DFT results

According to optB86b-vdW, orthorhombic intermetallic Ni$_5$Sn [Cmmm, No. 65] has a mean density of states in a window of roughly ±0.4 eV centred on E$_F$ of 1.362 states/eV per atom, a spin polarisation of the electronic states near the Fermi level of -16.03 % and a maximum site-projected spin moment of 0.177 Bohr magnetons.
At the HSE06 hybrid DFT level, orthorhombic intermetallic TaNb$_3$Au [Cmmm, No. 65] shows a mean density of states in a window of roughly ±0.4 eV centred on E$_F$ of 0.757 states/eV per atom and a ΔE$_{mix}$ vs. Fmmm Ta$_4$Au and Fmmm Nb$_4$Au of -10.11 meV/atom.
At the r2SCAN+D3(BJ)-ATM level, ZrMo2N3 [R32] shows a mean density of states in a window of roughly ±0.4 eV centred on E$_F$ of 0.461 states/eV per atom.
According to SCAN, Ni4In5Sn3 [P-43m] (remark: doubtful: the k-mesh, or the interpolation on it, may be too coarse) has a mean density of states in a window of roughly ±0.4 eV centred on E$_F$ of 0.432 states/eV per atom.
According to DFT-LDA, orthorhombic intermetallic V$_6$Mo$_3$Al$_2$Zn [Immm, No. 71] has a mean density of states in a window of roughly ±0.4 eV centred on E$_F$ of 1.044 states/eV per atom.
According to HSE06 hybrid DFT, L10 ZnPt [P4/mmm, No. 123] has a mean density of states in a window of roughly ±0.4 eV centred on E$_F$ of 0.169 states/eV per atom and a highest Γ-point phonon frequency of the simulation cell of 214.6 1/cm.
At the AM05 level, monoclinic Sr$_2$Au$_4$ZnAgAl$_4$ [C2/m, No. 12] shows a mean density of states in a window of roughly ±0.4 eV centred on E$_F$ of 0.338 states/eV per atom.
At the rVV10 level, monoclinic intermetallic PtPd$_2$Tl [C2/m, No. 12] shows a mean density of states in a window of roughly ±0.4 eV centred on E$_F$ of 0.832 states/eV per atom.